Calculated properties

| crystal | space group | case | functional | result |
|---|---|---|---|---|
| rhombohedral Hf<sub>3</sub>VO<sub>8</sub> | R-3m, No. 166 | - | DFT-PBEsol | density of states within about 0.4 eV of the Fermi energy 0.194 states/eV per atom; spin polarization around the Fermi energy 99.97 %; max. atomic spin moment m<sub>s</sub> 1.065 Bohr magnetons |
| monoclinic Sr<sub>2</sub>Hf<sub>2</sub>ZrO<sub>8</sub> | C2/m, No. 12 | at the lattice parameters of Ba<sub>2</sub>Hf<sub>2</sub>ZrO<sub>8</sub> | DFT-r2SCAN | m<sub>h</sub>* (harmonic average over directions) 2.940 m_0 |